* LiNbO3 [C2/m], at 12 GPa: MACE-MPA-0 (machine-learned potential) enthalpy difference with respect to the R$\bar{3}$c structure 74.27 meV/atom